Simulation summary

crystal & space group & theory & mean atomic volume [Å3/atom] \\
\hline
Li2CdGeS2Te2 & Fmm2 & PET-MAD-S 1.6 (machine-learned potential) & 25.8 \\